Calculated properties

DFT (r2SCAN) gives V_O defect in amorphous Ga-Zn oxide, Ga/Zn = 5/1 (remark: a learned potential made the glass; not checked against measurements) a standard deviation among samples of the long-range migration barrier measured from the deepest site, charge +2 of 0.21 eV.